First-principles data

At the rev-vdW-DF2 level, the band of the antisymmetric Si-O stretch of O bonded to two Si (mixed with the rock of CH3 bonded to N; antisymmetric N-C stretch of CH3 bonded to N; one mode per cell) at the reacting site after the step O-H* + SiMe2(NMe2)2 → O-SiMe(NMe2)2* + CH4 on OH-terminated amorphous SiO2 (4.1 OH nm⁻²) (supercell cross-section 1.5 nm²) (remark: one small patch, and a learned potential made the glass; the product may have lower forms) shows a mean length of the stretching bonds of 1.627 Å.